- O8Si3Sn in Cmmm, V_{Si}[0] (site 2 of 2), 24-atom cell: mBJ net spin moment of the cell 4 μB, largest spin moment on one atom 0.740 μB
- Cd4SSe3 in P-43m, V_{Cd}[0], 32-atom cell, from the pure elements: revTPSS (remark: doubtful: it includes the strain energy of another functional's geometry) defect formation energy 3.14 eV
- GeSe4Sn in P2/m, Se_{Ge}[0], under +1.5% of biaxial strain in the (100) plane ({0001} on the underlying hexagonal axes), 24-atom cell: PBE+D3(BJ) density of states within about 0.4 eV of the Fermi level 0.212 states/eV per atom
- Bi2Se3, Cl_{Se} (6-fold site) in a sheet, under +1% of biaxial strain in its plane, 16.7% Cl: GGA-PBEsol work function 4.46 eV
- Cd2P2Sr in C2/m: GGA-PBEsol highest zone-centre vibration of the computed cell 286.9 cm⁻¹
- GeO4Ti in I41md: MACE-MPA-0 (machine-learned potential) (remark: doubtful: the cell and its end members may not have kept one structure) energy of mixing from GeO2 and TiO2 in the P42/mnm structure 19.82 meV/atom
- GaIn2Sb3 (11-20) in P3m1, 4.5 Å film: GGA-PBEsol ionization potential 4.84 eV
- HgTe2Zn (11-20) in R3m, 6.8 Å film: PBEsol+D3(BJ) ionization potential 5.14 eV
- AgNiIn in I4mm, (100) surface, 6.3 Å film: GGA-PBEsol mean distance to the nearest neighbour 2.584 Å, distance between the film's outermost nuclei 4.610 Å, shortest distance between two atoms 2.537 Å
- SSnTe in P3m1, 2D sheet, 1 layer: DFT-LDA density of states within about 0.2 eV of the Fermi level 0.418 states/eV per atom
- Cd4HgS5 in I-4m2, (100) surface, 4.2 Å film: GGA-PBE surface energy 0.24 J/m²
- MoS4Se4W3 in P3m1, As_{S} (site 3 of 4), 1 in 12: PET-OMat-S+D3(BJ) (machine-learned potential) substitution energy 1.70 eV
- Cu2HfSc (110) in P4/mmm, 4.5 Å film: GGA-PBEsol work function 3.71 eV
- CHfN2Ti2 (010) in Imm2, 6.5 Å film: optB88-vdW (remark: doubtful: it includes the strain energy of another functional's geometry) surface energy 1.75 J/m²
- baddeleyite-type NOTa (010), 10.1 Å film: BLYP (remark: doubtful: it includes the strain energy of another functional's geometry) surface energy 2.86 J/m²
- rock-salt CTi (001), 12.9 Å film: GGA-PBEsol mean distance to the nearest neighbour 2.113 Å, distance between the film's outermost nuclei 10.84 Å, shortest distance between two atoms 2.067 Å